DFT results

crystal; symmetry; functional; magnetic moment [μB per atom]
hafnium zirconium tin oxide HfZrSnO6; No. 14; r2SCAN+rVV10; 0.00
Sc2FeRh4AlB2; No. 26; DFT-r2SCAN; 0.00